First-principles data

Task: estimate the HSE06 on r2SCAN geometries result for an O atom (bonded to 3 Ga; 2.37 Å from the defect) at interstitial H (charge -1; as H on metal; nearest metals Ga at 1.5 Å, Ga at 2.4 Å, Ga at 2.6 Å, Ga at 3.0 Å and Ga at 3.1 Å) in non-crystalline Ga-Zn oxide of metal composition Ga:Zn = 5:1 (remark: such values missed their lab check; a learned potential made the glass; usually not the lowest form at this charge).
Answer: ¹⁷O quadrupole coupling C_Q (eQV_zz/h) 6.33 MHz

Task: estimate the r2SCAN result for an O atom (bonded to 1 In, 1 Ga and 2 Zn; 2.10 Å from the defect) at an O vacancy with one H 4.3 Å away (charge +1; as H on metal; the missing O was bonded to 3 Ga and 1 Zn; the metals nearest to the vacant site are Ga at 2.1 Å, Zn at 2.2 Å, Ga at 2.4 Å, Ga at 2.5 Å and Ga at 3.1 Å) in low-density a-InGaZnO4 model with ρ = 5.53 g·cm⁻³ (remark: such values missed their lab check; a learned potential made the glass; the structure isn't a minimum in HSE06).
Answer: ¹⁷O quadrupole coupling C_Q (eQV_zz/h) -1.94 MHz and electric-field-gradient (EFG) asymmetry η 0.43

Q: What does r2SCAN ΔSCF give for an N atom (bonded to 5 Ti at 2.05 to 2.12 Å; 2.2 Å from the defect's centre; 4.3 Å into the electrode from the electrode's other outer plane) at a Ti vacancy (4.3 Å into the electrode from the electrode's outer plane) in a stack of monoclinic ZrO2(010) between TiN(001) electrodes with 5.5 more O per nm² (remark: atoms' shifts narrowly missed their lab check; one small model of the interface)?
A: The N 1s core-level shift (CLS) referenced to the same atom in the defect-free cell is -0.62 eV.

Task: estimate the rev-vdW-DF2//r2SCAN+rVV10 result for the etch step (*Ge)(*GeH)2GeF + HF(g) → (*GeH)2GeF2 + *GeH (HF breaking the Ge-Ge back bond) on Ge(110), with one H on each top Ge atom (1.36 nm² cell) (remark: not checked against measurements).
Answer: E_ads = E(surface + reactant) − E(surface) − E(reactant) -0.39 eV and E(product) − E(separated reactants) -0.01 eV

Task: estimate the r2SCAN result for an Al atom (bonded to 8 Ti at 2.65 to 2.81 Å and 1 Y at 3.41 Å; bonded to the added Y; 0.3 Å into the electrode from the electrode's outer plane) at Y on Hf's site (2.9 Å into the monoclinic HfO2(001) from the electrode's outer plane) in a stack of m-phase HfO2(001) contacted on both sides by Ti3AlC(001) (remark: one small model of the interface; the stack's own moments are left out).
Answer: Bader partial charge q of aluminum (ground state) -1.26 e

Task: estimate the LC-ωPBE-D3(BJ)/SMD//B3LYP-D4 result for the aqueous cleavage of the Si-Ge bond of SiH-Ge at a corner of a ten-atom cage cut from silicon and capped with H, as on a (111) face, with Si elsewhere (a cluster model of SiGe) by water (direct mechanism in pure water, no adduct, 3 extra explicit H2O, alternative to the lowest-energy path found) (remark: this method missed its lab check; rough, as a constrained structure stands in for a saddle; ωB97M-V's barriers for Ge and SiGe are far above those from measured etch rates).
Answer: maximum Gibbs energy rise from the reactants or any minimum to a later transition state at 25 °C 151.9 kJ mol⁻¹

Q: What does r2SCAN give for Ni on the B site in c-BAs (charge state +1) (remark: rough, as its electronic state depends on the k-points)?
A: The off-center displacement of Ni is 0.16 Å.

Q: What does r2SCAN on HSE06 geometries give for Zn on Sn's site next to a vacancy of O in rutile SnO2 (P42/mnm) (charge +1, spin 1/2, about Cs symmetry, nucleus: O with 2 Sn at 2.15 to 2.17 Å and 1 Zn at 2.30 Å, with the most spin) (remark: in a test radical the isotropic part was over 25% off the all-electron value)?
A: The ¹⁷O isotropic hyperfine coupling constant is -96.9 MHz and the ¹⁷O anisotropic hfi parameter (A∥ − a)/2 is -120 MHz.

Q: What does rev-vdW-DF2 give for the reaction N2H4* → 2 NH2* on Ru(0001) precovered with 1.9 (MeCp) per nm² (1.59 nm² cell) (remark: not checked against measurements)?
A: The ΔE of reaction with adsorbates at infinite separation is -1.89 eV.

Q: What does r2SCAN with HSE06 band edges give for C on the Al site in AlGa7As8 (F-43m, #216) (alloy with an ordered atomic arrangement) (remark: spin-orbit coupling matters here, and is left out; a charge may not be stable; this method missed its lab check)?
A: The ε(+/0) − E_v is 1.00 eV, the E_c − ε(+/0) is 0.48 eV, the ε(0/−) − E_v is 1.24 eV and the E_c − ε(0/−) is 0.25 eV.

Task: estimate the LAK on r2SCAN geometries result for an O atom (bonded to 1 In, 1 Ga and 1 Zn at 1.91 to 2.14 Å) in amorphous indium gallium zinc oxide with an atomic ratio of In:Ga:Zn = 2:3:1 (pristine structure from quench run 7) (remark: such values missed their lab check; a learned potential made the glass).
Answer: ¹⁷O quadrupole coupling C_Q (eQV_zz/h) 2.82 MHz

Q: What does LAK on r2SCAN geometries give for a Zn atom (bonded to 4 O at 1.93 to 2.06 Å) in non-crystalline Ga-Zn oxide of metal composition Ga:Zn = 1:5 (pristine structure from quench run 5) (remark: such values missed their lab check; a learned potential made the glass)?
A: The zinc-67 quadrupolar coupling C_Q is 14.0 MHz.

Task: estimate the HSE06 result for a regular As-As bond near the Al2O3/As-terminated GaAs(001) interface (1.5 Å into the GaAs from interface 2, the lower As-terminated (001) face of GaAs against Al2O3, total charge 0, reaction: As-As + H2O → As-OH + H-As) (remark: one path at one site in one model; may include a change elsewhere in the stack; not checked against measurements).
Answer: apparent reaction barrier measured from the isolated neutral site and gaseous H2O 1.69 eV and final-state energy relative to the isolated neutral site and gas-phase H2O 0.15 eV

Task: estimate the DD-PBE0 on HSE06 geometries result for a pair made of Ca on the Al site and Zn on the Al site in wurtzite AlN (-1 charge state, S = 1/2, symmetry close to Cs).
Answer: sum of Al atomic spin populations 0.00 electrons, sum of Ca atomic spin populations 0.04 electrons, sum of N atomic spin populations 0.94 electrons and sum of Zn atomic spin populations 0.01 electrons

Q: What does harmonic transition-state theory on RPBE//rev-vdW-DF2 give for the reaction AlH3(N(CH3)3)* → AlH3* + N(CH3)3* on Rh(111) precovered with 1.9 acac per nm² (1.57 nm² cell, acac: acetylacetonate) (remark: the barrier may be too high, as the path starts above the reactants' lowest state; only an estimate, as no saddle converged; may be too fast, as any rise to the separated fragments isn't counted)?
A: The common logarithm of the reaction probability per surface collision from the gas phase at 300 °C, layer blocking not included is -7.8.

Task: estimate the HSE06 on r2SCAN geometries result for a Zn atom (with a share of the trapped electrons; neighbours O at 2.02, 2.06 and 2.09 Å; nearest metal Ga at 2.52 Å; 1.53 Å from the defect) at an O vacancy (charge 0; the missing O was bonded to 2 Ga and 1 Zn; nearest metals Zn at 1.5 Å, Ga at 1.6 Å, Ga at 2.5 Å, Zn at 3.0 Å and Ga at 3.3 Å) in non-crystalline Ga-Zn oxide of metal composition Ga:Zn = 1:1 (remark: such values missed their lab check; a learned potential made the glass).
Answer: zinc-67 quadrupolar coupling C_Q -16.5 MHz and electric-field-gradient (EFG) asymmetry η 0.41